- Ag2ZnSiS4 (space group Pc, #7): the study of doping limits (r²SCAN+rVV10, against HSE06's band edges) n-type dopability limit below the conduction-band minimum (CBM) 1.24 eV, p-type Fermi-level pinning energy above the valence-band maximum 0.33 eV, min(n-type doping limit below CBM, p-type doping limit above VBM) 0.33 eV
- NiMnSiO4 (space group Pnma): HSE06 calculated direct gap E_g^dir 4.28 eV, crystal density 4.46 g cm⁻³, ΔE vs. competing phases -18 meV/atom
- W2OsB2 (space group Pnnm, #58): r²SCAN crystal density 17.25 g cm⁻³, ΔE vs. competing phases 35 meV/atom, cohesive energy E_c 7.56 eV/atom, density of states at the Fermi level 0.48 per eV per atom
- Rb2Pt(CN)4 (space group Imma, #74): r²SCAN+rVV10 formation energy -0.26 eV/atom
- stannite Cu2HgGeTe4 (space group I-42m): r²SCAN+rVV10 net spin moment 0.00 μB/atom
- LaNi2Al3 (space group Cmcm, #63): r²SCAN bulk elastic modulus 105 GPa
- PuCu5Al7 (space group Imm2): r²SCAN current spin polarization P (majority minus minority) 0.00 %, smallest principal value of the plasma frequency tensor 2.75 eV, maximum directional plasma frequency ω_p,max 3.81 eV, electron mean free path–resistivity product λρ_0 24.3 10⁻¹⁶ Ω m², resistivity times electron mean free path along the axis where the product is smallest 18.8 10⁻¹⁶ Ω m², ρλ figure of merit along the least favorable axis 30.2 10⁻¹⁶ Ω m²
- Mg3WO6 (space group R3, #146): HSE06 calculated band-gap energy 4.84 eV
- cubic perovskite BaSnO3, (1 0 0) slab: r²SCAN+rVV10 γ_surf 1.42 J m-2
- As2Te2Se (space group R-3m), Sn on As's site: r²SCAN+rVV10, against HSE06's band edges (remark: relaxed again to a volume 8% larger than its try's) donor transition level below the conduction band minimum 0.39 eV, acceptor ionization energy 0.43 eV, energy separation between the deepest defect level and the nearest band edge 0.39 eV
- TiV2O4 (space group Fd-3m): the spin-polarised Bethe-Salpeter equation (on G0W0's levels from HSE06) lowest ligand-field (d→d) transition energy in the Bethe-Salpeter approach 1.15 eV
- ScAsTe (space group P4/nmm): r²SCANh net spin moment 0.00 μB/atom